compound; system; theory; remark; electrostatic potential step (vacuum above minus below) [mV]
monolayer ZrSSe on monolayer SnSe₂, S-Zr-Se from the bottom, in the stacking halfway between AbC AcB and AbC BaC; sites lettered from the bottom, anions in capitals, strained to a common lattice; rev-vdW-DF2; not checked against measurements; -110.3